- OH⁻-mediated Ge–Si bond scission in the SiGe model cluster Ge(SiH3)F2-SiH3 in water, plus 3 explicit H2O, etchant conc. 1 M, proceeding associatively: r2SCAN-D4/SMD//B3LYP-D4 (remark: this method missed its lab check; ωB97M-V's barriers for Ge and SiGe are far above those from measured etch rates) free energy of activation ΔG_act (25 °C, max. rise from reactants or any prior minimum) 109.5 kJ mol⁻¹, log10(k_Eyring/s⁻¹) per bond at 25 °C with 1 mol/L etchant -6.4
- clean (2 × 1) Si(001) surface, gain peak (mostly the P-H stretch of PH2 bonded to Si) in the infrared difference spectrum (after less before, reacting groups only, field normal to the surface, 20 cm-1 line width) of the step PH3(g) → PH2* + H* (at the two atoms of one dimer (bare Si and bare Ge)), A_cell = 2.4 nm²: r2SCAN+rVV10 (remark: the product may have lower forms) harm. freq. 2355 cm-1
- gaseous SnH2I, name: dihydridoiodotin: ωB97M-V//ωB97X-D3(BJ) (remark: not checked against measurements) vertical ionization potential 8.32 eV, adiabatic ionisation energy 7.55 eV, adiabatic electron affinity (EA_a) 2.68 eV
- a-InGaZnO4 (6.9 OH/nm²), reaction MoO2Cl2 → MoO2Cl* + Cl* at a full inhibitor layer of aniline (bound by aniline + OH* → C6H6N* + H2O; 4.3 per nm²), less one molecule per cell,, slab cell with a surface area of 1.16 nm²: optB88-vdW//r2SCAN+rVV10 (remark: not checked against measurements; one patch of a glass that a learned potential made; the slab has a lower form) transition-state energy referenced to the reactants at infinite separation -0.01 eV, ΔE‡ (from the adsorbed state) 1.09 eV, energy of the adsorbed products relative to the separated reactants -0.60 eV